Simulation summary

Within r²SCAN, a near-interface C dangling bond backed by three Si, SiO2 on the polar faces of 4H-SiC, model 3 (0.8 Å into the 4H-SiC from interface 2, the C face, (000-1), of 4H-SiC against SiO2, total charge +1, reaction: C-H + H on an anion → bare C + H2) (remark: one path at one site in one model; only H's modes are counted; the same calculation in HSE06 missed its lab check) is found to have a zero-point vibrational energy (ZPVE) correction to the forward barrier height, with H of -0.256 eV, a ΔZPE of the forward barrier for D of -0.181 eV, a zero-point contribution to the barrier of the back reaction with hydrogen of -0.052 eV, a ZPVE correction to the reverse reaction barrier with D of -0.036 eV, a ZPE correction to the reaction energy (H) of -0.205 eV and a ΔZPE of reaction for D of -0.145 eV.